{"compound": "Ruddlesden-Popper NaYTiO4", "space_group": "Pbcm", "system": "holes", "method": "r2SCAN + spin-orbit coupling", "Seebeck coefficient (1e+18 cm⁻³ doping, 600 K) [μV K⁻¹]": 741, "Seebeck coefficient (1e+19 cm⁻³ doping, 600 K) [μV K⁻¹]": 543, "Seebeck coefficient (1e+20 cm⁻³ doping, 600 K) [μV K⁻¹]": 351, "Seebeck coefficient (1e+21 cm⁻³ doping, 600 K) [μV K⁻¹]": 200}
{"compound": "Na3ScF6", "space_group": "P21/c", "system": "holes", "method": "r2SCAN + spin-orbit coupling", "remark": "The holes are so heavy that they may hop rather than move in bands, which the calculation assumes", "Seebeck coefficient (1e+18 cm⁻³ doping, 600 K) [μV K⁻¹]": 956, "Seebeck coefficient (1e+19 cm⁻³ doping, 600 K) [μV K⁻¹]": 758, "Seebeck coefficient (1e+20 cm⁻³ doping, 600 K) [μV K⁻¹]": 559, "Seebeck coefficient (1e+21 cm⁻³ doping, 600 K) [μV K⁻¹]": 362}
{"compound": "C2H3AgN4", "space_group": "C2/c", "system": "free carriers (electrons)", "method": "HSE06 + spin-orbit coupling", "Seebeck coefficient (1e+18 cm⁻³ doping, 600 K) [μV K⁻¹]": -647, "Seebeck coefficient (1e+19 cm⁻³ doping, 600 K) [μV K⁻¹]": -449, "Seebeck coefficient (1e+20 cm⁻³ doping, 600 K) [μV K⁻¹]": -255, "Seebeck coefficient (1e+21 cm⁻³ doping, 600 K) [μV K⁻¹]": -85}
{"compound": "Cu4Al", "space_group": "P213", "system": "free carriers (electrons)", "method": "HSE06 + spin-orbit coupling", "Seebeck coefficient (1e+18 cm⁻³ doping, 600 K) [μV K⁻¹]": 3, "Seebeck coefficient (1e+19 cm⁻³ doping, 600 K) [μV K⁻¹]": 3, "Seebeck coefficient (1e+20 cm⁻³ doping, 600 K) [μV K⁻¹]": 2, "Seebeck coefficient (1e+21 cm⁻³ doping, 600 K) [μV K⁻¹]": 2}
{"compound": "Mg2ZnSeS2", "space_group": "Cmc21", "system": "free carriers (electrons)", "method": "r2SCAN + spin-orbit coupling", "Seebeck coefficient (1e+18 cm⁻³ doping, 600 K) [μV K⁻¹]": -399, "Seebeck coefficient (1e+19 cm⁻³ doping, 600 K) [μV K⁻¹]": -209, "Seebeck coefficient (1e+20 cm⁻³ doping, 600 K) [μV K⁻¹]": -68}
{"compound": "Mg2AlTaN4", "space_group": "Pmn21", "system": "free carriers (electrons)", "method": "r2SCAN + spin-orbit coupling", "Seebeck coefficient (1e+18 cm⁻³ doping, 600 K) [μV K⁻¹]": -602, "Seebeck coefficient (1e+19 cm⁻³ doping, 600 K) [μV K⁻¹]": -406, "Seebeck coefficient (1e+20 cm⁻³ doping, 600 K) [μV K⁻¹]": -222, "Seebeck coefficient (1e+21 cm⁻³ doping, 600 K) [μV K⁻¹]": -95}
{"compound": "Y2RhSbO7", "space_group": "Imma", "system": "holes", "method": "HSE06 + spin-orbit coupling", "Seebeck coefficient (1e+18 cm⁻³ doping, 600 K) [μV K⁻¹]": 647, "Seebeck coefficient (1e+19 cm⁻³ doping, 600 K) [μV K⁻¹]": 449, "Seebeck coefficient (1e+20 cm⁻³ doping, 600 K) [μV K⁻¹]": 255, "Seebeck coefficient (1e+21 cm⁻³ doping, 600 K) [μV K⁻¹]": 89}
{"compound": "Sn3As4", "space_group": "P-43m", "system": "holes", "method": "HSE06 + spin-orbit coupling", "Seebeck coefficient (1e+18 cm⁻³ doping, 600 K) [μV K⁻¹]": 707, "Seebeck coefficient (1e+19 cm⁻³ doping, 600 K) [μV K⁻¹]": 508, "Seebeck coefficient (1e+20 cm⁻³ doping, 600 K) [μV K⁻¹]": 310, "Seebeck coefficient (1e+21 cm⁻³ doping, 600 K) [μV K⁻¹]": 120}
{"compound": "Ge8Te7Se", "space_group": "R3m", "system": "free carriers (electrons)", "method": "HSE06 + spin-orbit coupling", "Seebeck coefficient (1e+18 cm⁻³ doping, 600 K) [μV K⁻¹]": -394, "Seebeck coefficient (1e+19 cm⁻³ doping, 600 K) [μV K⁻¹]": -274, "Seebeck coefficient (1e+20 cm⁻³ doping, 600 K) [μV K⁻¹]": -156, "Seebeck coefficient (1e+21 cm⁻³ doping, 600 K) [μV K⁻¹]": -100}
{"compound": "CaBi6O4(PO4)4", "space_group": "P-1", "system": "free carriers (electrons)", "method": "HSE06 + spin-orbit coupling", "Seebeck coefficient (1e+18 cm⁻³ doping, 600 K) [μV K⁻¹]": -719, "Seebeck coefficient (1e+19 cm⁻³ doping, 600 K) [μV K⁻¹]": -520, "Seebeck coefficient (1e+20 cm⁻³ doping, 600 K) [μV K⁻¹]": -322, "Seebeck coefficient (1e+21 cm⁻³ doping, 600 K) [μV K⁻¹]": -124}
{"compound": "CaBe2As2", "space_group": "P-3m1", "system": "electrons", "method": "HSE06 + spin-orbit coupling", "Seebeck coefficient (1e+18 cm⁻³ doping, 600 K) [μV K⁻¹]": -670, "Seebeck coefficient (1e+19 cm⁻³ doping, 600 K) [μV K⁻¹]": -472, "Seebeck coefficient (1e+20 cm⁻³ doping, 600 K) [μV K⁻¹]": -275, "Seebeck coefficient (1e+21 cm⁻³ doping, 600 K) [μV K⁻¹]": -94}
{"compound": "Ca2BiVO6", "space_group": "Cmc21", "system": "holes", "method": "r2SCAN + spin-orbit coupling", "Seebeck coefficient (1e+18 cm⁻³ doping, 600 K) [μV K⁻¹]": 754, "Seebeck coefficient (1e+19 cm⁻³ doping, 600 K) [μV K⁻¹]": 555, "Seebeck coefficient (1e+20 cm⁻³ doping, 600 K) [μV K⁻¹]": 356, "Seebeck coefficient (1e+21 cm⁻³ doping, 600 K) [μV K⁻¹]": 155}
{"compound": "cubic antiperovskite Mg3AsN", "system": "free carriers (electrons)", "method": "r2SCAN + spin-orbit coupling", "Seebeck coefficient (1e+18 cm⁻³ doping, 600 K) [μV K⁻¹]": -592, "Seebeck coefficient (1e+19 cm⁻³ doping, 600 K) [μV K⁻¹]": -395, "Seebeck coefficient (1e+20 cm⁻³ doping, 600 K) [μV K⁻¹]": -208, "Seebeck coefficient (1e+21 cm⁻³ doping, 600 K) [μV K⁻¹]": -70}
{"compound": "hexagonal InGaO3", "space_group": "P63/mmc", "system": "free carriers (electrons)", "method": "HSE06 + spin-orbit coupling", "Seebeck coefficient (1e+18 cm⁻³ doping, 600 K) [μV K⁻¹]": -401, "Seebeck coefficient (1e+19 cm⁻³ doping, 600 K) [μV K⁻¹]": -210, "Seebeck coefficient (1e+20 cm⁻³ doping, 600 K) [μV K⁻¹]": -71}
{"compound": "potassium tetraselenoantimonate", "space_group": "R3c", "system": "holes", "method": "HSE06 + spin-orbit coupling", "Seebeck coefficient (1e+18 cm⁻³ doping, 600 K) [μV K⁻¹]": 682, "Seebeck coefficient (1e+19 cm⁻³ doping, 600 K) [μV K⁻¹]": 484, "Seebeck coefficient (1e+20 cm⁻³ doping, 600 K) [μV K⁻¹]": 291, "Seebeck coefficient (1e+21 cm⁻³ doping, 600 K) [μV K⁻¹]": 124}
{"compound": "β-aluminium titanate", "space_group": "Cmcm", "system": "holes", "method": "r2SCAN + spin-orbit coupling", "Seebeck coefficient (1e+18 cm⁻³ doping, 600 K) [μV K⁻¹]": 636, "Seebeck coefficient (1e+19 cm⁻³ doping, 600 K) [μV K⁻¹]": 439, "Seebeck coefficient (1e+20 cm⁻³ doping, 600 K) [μV K⁻¹]": 251, "Seebeck coefficient (1e+21 cm⁻³ doping, 600 K) [μV K⁻¹]": 122}
{"compound": "diarsenic pentoxide", "space_group": "P41212", "system": "holes", "method": "r2SCAN + spin-orbit coupling", "remark": "The holes are so heavy that they may hop rather than move in bands, which the calculation assumes", "Seebeck coefficient (1e+18 cm⁻³ doping, 600 K) [μV K⁻¹]": 763, "Seebeck coefficient (1e+19 cm⁻³ doping, 600 K) [μV K⁻¹]": 565, "Seebeck coefficient (1e+20 cm⁻³ doping, 600 K) [μV K⁻¹]": 368, "Seebeck coefficient (1e+21 cm⁻³ doping, 600 K) [μV K⁻¹]": 177}
{"compound": "GaAlN2", "space_group": "P3m1", "system": "free carriers (electrons)", "method": "HSE06 + spin-orbit coupling", "Seebeck coefficient (1e+18 cm⁻³ doping, 600 K) [μV K⁻¹]": -408, "Seebeck coefficient (1e+19 cm⁻³ doping, 600 K) [μV K⁻¹]": -217, "Seebeck coefficient (1e+20 cm⁻³ doping, 600 K) [μV K⁻¹]": -72}
{"compound": "tungsten dioxydifluoride", "space_group": "Pmc21", "system": "free carriers (electrons)", "method": "r2SCAN + spin-orbit coupling", "Seebeck coefficient (1e+18 cm⁻³ doping, 600 K) [μV K⁻¹]": -615, "Seebeck coefficient (1e+19 cm⁻³ doping, 600 K) [μV K⁻¹]": -417, "Seebeck coefficient (1e+20 cm⁻³ doping, 600 K) [μV K⁻¹]": -219, "Seebeck coefficient (1e+21 cm⁻³ doping, 600 K) [μV K⁻¹]": -49}
{"compound": "tetragonal silver indium diselenide", "system": "free carriers (electrons)", "method": "HSE06 + spin-orbit coupling", "Seebeck coefficient (1e+18 cm⁻³ doping, 600 K) [μV K⁻¹]": -295, "Seebeck coefficient (1e+19 cm⁻³ doping, 600 K) [μV K⁻¹]": -127}
{"compound": "L12 TaIr3", "space_group": "Pm-3m", "system": "electrons", "method": "r2SCAN + spin-orbit coupling", "remark": "The undoped crystal's own electrons and holes change the coefficient by 10 μV/K or more up to 10²¹ per cm³ at 300 K, up to 10²¹ at 600 K and up to 10²¹ at 900 K, and the second set's often at heavier doping and lower temperature too. Those values hang on the overlap, and on giving electrons and holes the same relaxation time", "Seebeck coefficient (1e+18 cm⁻³ doping, 600 K) [μV K⁻¹]": -2, "Seebeck coefficient (1e+19 cm⁻³ doping, 600 K) [μV K⁻¹]": -2, "Seebeck coefficient (1e+20 cm⁻³ doping, 600 K) [μV K⁻¹]": -2, "Seebeck coefficient (1e+21 cm⁻³ doping, 600 K) [μV K⁻¹]": -1}
{"compound": "β-molybdenum digermanide", "space_group": "I4/mmm", "system": "free carriers (electrons)", "method": "r2SCAN + spin-orbit coupling", "remark": "The undoped crystal's own electrons and holes change the coefficient by 10 μV/K or more up to 10²¹ per cm³ at 300 K, up to 10²¹ at 600 K and up to 10²¹ at 900 K, and the second set's often at heavier doping and lower temperature too. Those values hang on the overlap, and on giving electrons and holes the same relaxation time. HSE06 gives these bands no gap", "Seebeck coefficient (1e+18 cm⁻³ doping, 600 K) [μV K⁻¹]": -27, "Seebeck coefficient (1e+19 cm⁻³ doping, 600 K) [μV K⁻¹]": -27, "Seebeck coefficient (1e+20 cm⁻³ doping, 600 K) [μV K⁻¹]": -30, "Seebeck coefficient (1e+21 cm⁻³ doping, 600 K) [μV K⁻¹]": -50}
{"compound": "BaCaMgSbP", "space_group": "Cmc21", "system": "holes", "method": "HSE06 + spin-orbit coupling", "Seebeck coefficient (1e+18 cm⁻³ doping, 600 K) [μV K⁻¹]": 585, "Seebeck coefficient (1e+19 cm⁻³ doping, 600 K) [μV K⁻¹]": 388, "Seebeck coefficient (1e+20 cm⁻³ doping, 600 K) [μV K⁻¹]": 198, "Seebeck coefficient (1e+21 cm⁻³ doping, 600 K) [μV K⁻¹]": 69}
{"compound": "ScSb3Te6", "space_group": "R-3m", "system": "holes", "method": "r2SCAN + spin-orbit coupling", "remark": "The undoped crystal's own electrons and holes change the coefficient by 10 μV/K or more up to 10¹⁸ per cm³ at 600 K and up to 10¹⁹ at 900 K, and the second set's often at heavier doping and lower temperature too. Those values, of which some even have their sign reversed, hang on the gap, and on giving electrons and holes the same relaxation time. r2SCAN usually makes a gap too narrow. HSE06 gives these bands a gap of 0.87 eV", "Seebeck coefficient (1e+18 cm⁻³ doping, 600 K) [μV K⁻¹]": 535, "Seebeck coefficient (1e+19 cm⁻³ doping, 600 K) [μV K⁻¹]": 453, "Seebeck coefficient (1e+20 cm⁻³ doping, 600 K) [μV K⁻¹]": 264, "Seebeck coefficient (1e+21 cm⁻³ doping, 600 K) [μV K⁻¹]": 92}
{"compound": "molybdic oxide", "space_group": "Pc", "system": "holes", "method": "r2SCAN + spin-orbit coupling", "Seebeck coefficient (1e+18 cm⁻³ doping, 600 K) [μV K⁻¹]": 832, "Seebeck coefficient (1e+19 cm⁻³ doping, 600 K) [μV K⁻¹]": 634, "Seebeck coefficient (1e+20 cm⁻³ doping, 600 K) [μV K⁻¹]": 436, "Seebeck coefficient (1e+21 cm⁻³ doping, 600 K) [μV K⁻¹]": 244}
{"compound": "TlAlF4", "space_group": "C2/c", "system": "electrons", "method": "r2SCAN + spin-orbit coupling", "Seebeck coefficient (1e+18 cm⁻³ doping, 600 K) [μV K⁻¹]": -683, "Seebeck coefficient (1e+19 cm⁻³ doping, 600 K) [μV K⁻¹]": -485, "Seebeck coefficient (1e+20 cm⁻³ doping, 600 K) [μV K⁻¹]": -288, "Seebeck coefficient (1e+21 cm⁻³ doping, 600 K) [μV K⁻¹]": -110}
{"compound": "MgZn3S4", "space_group": "I-42m", "system": "electrons", "method": "HSE06 + spin-orbit coupling", "Seebeck coefficient (1e+18 cm⁻³ doping, 600 K) [μV K⁻¹]": -390, "Seebeck coefficient (1e+19 cm⁻³ doping, 600 K) [μV K⁻¹]": -201, "Seebeck coefficient (1e+20 cm⁻³ doping, 600 K) [μV K⁻¹]": -65}
{"compound": "Ca2Si5N8", "space_group": "Cc", "system": "free carriers (electrons)", "method": "r2SCAN + spin-orbit coupling", "Seebeck coefficient (1e+18 cm⁻³ doping, 600 K) [μV K⁻¹]": -514, "Seebeck coefficient (1e+19 cm⁻³ doping, 600 K) [μV K⁻¹]": -318, "Seebeck coefficient (1e+20 cm⁻³ doping, 600 K) [μV K⁻¹]": -140, "Seebeck coefficient (1e+21 cm⁻³ doping, 600 K) [μV K⁻¹]": -32}
{"compound": "TlIO4", "space_group": "I41/a", "system": "electrons", "method": "r2SCAN + spin-orbit coupling", "Seebeck coefficient (1e+18 cm⁻³ doping, 600 K) [μV K⁻¹]": -674, "Seebeck coefficient (1e+19 cm⁻³ doping, 600 K) [μV K⁻¹]": -476, "Seebeck coefficient (1e+20 cm⁻³ doping, 600 K) [μV K⁻¹]": -281, "Seebeck coefficient (1e+21 cm⁻³ doping, 600 K) [μV K⁻¹]": -108}
{"compound": "BaAgScF6", "space_group": "P-31c", "system": "free carriers (electrons)", "method": "r2SCAN + spin-orbit coupling", "Seebeck coefficient (1e+18 cm⁻³ doping, 600 K) [μV K⁻¹]": -528, "Seebeck coefficient (1e+19 cm⁻³ doping, 600 K) [μV K⁻¹]": -331, "Seebeck coefficient (1e+20 cm⁻³ doping, 600 K) [μV K⁻¹]": -149}
{"compound": "Bi2Ge3Se6", "space_group": "R3m", "system": "holes", "method": "HSE06 + spin-orbit coupling", "Seebeck coefficient (1e+18 cm⁻³ doping, 600 K) [μV K⁻¹]": -7, "Seebeck coefficient (1e+19 cm⁻³ doping, 600 K) [μV K⁻¹]": -7, "Seebeck coefficient (1e+20 cm⁻³ doping, 600 K) [μV K⁻¹]": -6, "Seebeck coefficient (1e+21 cm⁻³ doping, 600 K) [μV K⁻¹]": 7}
{"compound": "ZnInGaTe4", "space_group": "I-4", "system": "electrons", "method": "r2SCAN + spin-orbit coupling", "Seebeck coefficient (1e+18 cm⁻³ doping, 600 K) [μV K⁻¹]": -560, "Seebeck coefficient (1e+19 cm⁻³ doping, 600 K) [μV K⁻¹]": -364, "Seebeck coefficient (1e+20 cm⁻³ doping, 600 K) [μV K⁻¹]": -186, "Seebeck coefficient (1e+21 cm⁻³ doping, 600 K) [μV K⁻¹]": -76}